First-principles data

According to EAM (force field), CoAuCu (P3m1) (+3% biaxial strain in the (11-20) plane) has an energy relative to the unstrained cell of 15.67 meV/atom and a mean in-plane stress, positive in tension of 6.155 GPa. At the r2SCAN level, TaTiC2 (P4mm, tetragonal) shows a volume of 10.7 Å³/atom. At the HSEsol level, Ga7PSb6 (I-4m2, tetragonal) shows a calculated smallest direct gap of 0.717 eV. At the PET-OMat-S (machine-learned potential) level, Cd4Ca4Si3Ge (I4mm, tetragonal) shows a volume of 23.8 Å³/atom. At the PET-OMAD-S (machine-learned potential) level, NbHf3N4 (I4/mmm, tetragonal) shows a bulk modulus of 255 GPa. At the r2SCAN level, TiPt2Cu (I4/mmm) shows a lattice constant a of 3.922 Å, a lattice constant c of 7.402 Å, a density of 14.63 g/cm³ and a mean distance to the nearest neighbour of 2.696 Å. According to PBEsol, NbSbP2O10 (P4mm, tetragonal) (under biaxial strain of -1.6% in the (001) plane) has a calculated band gap of 1.61 eV. At the rMS-RPBEl level, TaLaAs2 (R-3m, rhombohedral) shows a volume of 22.3 Å³/atom.